DFT results

attack of water that breaks the Si–Si bond of the SiGe cluster model SiH₂(OH)-Si(SiH₃)₂GeH₃ in the aqueous phase, 3 further explicit waters, in pure water, direct path with no adduct; PBE0-D3(BJ)/SMD//B3LYP-D4 (remark: this method missed its lab check; the change with temperature is unreliable); log10 of the Eyring rate per bond in s⁻¹ (80 °C, in pure water): 0.8; log10 of the Eyring rate per bond in s⁻¹ (160 °C, in pure water): 1.4